Calculated properties

r²SCAN+rVV10 gives the (110) MoGaO3 surface (space group C2/c, no. 15) (13.4 Å film) (remark: not the ground state) an ionization potential (IP) of 4.48 eV.

HSE gives S substituting for O (5-fold site) in Ba4Ir2O9 (space group P-3m1) (1 in 18) a density of electronic states g(E) within roughly 0.4 eV on either side of the Fermi level of 0.115 states/eV per atom, a near-EF spin polarization of -98.41 %, a total spin moment per cell of 8 μB and a maximum spin magnetic moment on a single atom of 1.123 μB.

r²SCAN predicts that Ba3Bi2 (space group P-3m1, no. 164) has an average volume per atom of 47.3 Å³/atom.

MACE-MPA-0 (machine-learned potential) gives a substitutional As impurity at the O site (AsO) (site 2 of 2) in Nb4O5 (space group P4_2/nmc, no. 137) (1 in 20) a substitution energy E_sub of 5.75 eV.